{"formula": "ordered AgMg2.5Cd1.5I9", "sg": "C2, monoclinic", "xc": "self-consistent phonons (a learned potential corrected by r²SCAN+rVV10, on DFT's structure as the potential relaxed it when warm)", "degree of anharmonicity σ at 300 K from SCPH with a machine-learned potential corrected to r2SCAN, neglecting zero-point vibrations": 0.36, "static frequency of the softest cell-doubling mode at 300 K (SCPH, r2SCAN-corrected potential) [cm-1]": -10, "lowest static optical phonon frequency at Γ (SCPH, r²SCAN-corrected potential, 300 K) [cm-1]": -11, "lowest optical ω_static(Γ), if polar (SCPH, 300 K, r2SCAN-corrected MLP) [cm-1]": -11, "lowest static mode wavenumber in the superlattice at 300 K from SCPH using an r2SCAN-corrected machine-learned force field [cm-1]": -11, "volume at 300 K from SCPH with an r2SCAN-corrected machine-learned potential [Å^3/atom]": 35.44}